Calculated properties

formula	space group	case	functional	median mean free path of heat-carrying phonons [nm]	median phonon group velocity (heat-carrying modes) [km s⁻¹]	median phonon lifetime (heat-carrying modes) [ps]
Ba2SrCaSb2O	Immm	at 300 K	r2SCAN+rVV10	24	2.1	11